Formula  Case  Method  Remark  Root-mean-square width of the entire electron spin resonance spectrum arising from indium, gallium and hydrogen hyperfine interactions [mT]  Overall ESR hyperfine broadening from In, Ga and H nuclei (standard deviation σ, single dominant nucleus excluded) [mT]  Spin participation number divided by the number of atoms in the cell (N ≈ 170)
amorphous InGaZnO4 of low density (4.75 g/cm³)  O vacancy holding one H (charge 0; as H on metal; the missing O was bonded to 2 In and 1 Ga; nearest metals Ga at 1.8 Å, In at 2.2 Å, In at 2.4 Å, Ga at 3.3 Å and Zn at 3.3 Å)  DFT-r2SCAN  not checked against measurements; a learned potential made the glass; it may ionize in a larger cell; this form is never the stable one in HSE06  127.7  92.6  0.045